Computed values

With PET-OMat-S (machine-learned potential), we obtain for intermetallic Fe<sub>2</sub>Pt<sub>3</sub>Ni<sub>2</sub> (No. 107) a wavenumber of the lowest-lying optical phonon at the Brillouin zone centre (negative if imaginary) of 57.33 cm⁻¹.